Calculated properties

crystal, symmetry, system, theory, result
rhombohedral Cs2LuScTe4 (cesium lutetium scandium telluride), #166, 2 + 2 superlattice, HSE06 hybrid DFT, calculated bandgap 1.8 eV
orthorhombic RhCoBaAsP, #21, 1 + 1 superlattice, AM05, calculated bandgap 0.0 eV
TaRuGe, Pnma, -, HSE06 hybrid DFT, enthalpy of formation -0.5 eV atom⁻¹
LiBS2, I-42d, -, r2SCAN meta-GGA, crystallographic density Dx 2.309 g/cc; average distance from each atom to its closest neighbor 2.057 Å; a-axis length 5.361 Å; c 8.195 Å; average distance from S to its 2 nearest neighbors 1.937 Å